Simulation summary

rhombohedral ZnInGaO4 in R3m, K substituting for In (K_In), ordered model, q = -2 by HSE06 (remark: its small supercell probably lowers the symmetry) => on-site force constant of K (softest direction) 3.8 eV/Å², on-site force constant of K (intermediate direction) 9.5 eV/Å², on-site force constant of K (stiffest direction) 9.5 eV/Å²
4H-SiC in P63mc, K on Si's site, 4H polytype, quasi-cubic (k) Si site, charge +1, 2 unpaired electrons by PBEsol (remark: from a small supercell, whose images affect the defect strongly; one k-point may split these falsely by several percent) => on-site force constant of K (softest direction) 7.6 eV/Å², on-site force constant of K (intermediate direction) 9.2 eV/Å², on-site force constant of K (stiffest direction) 10.0 eV/Å²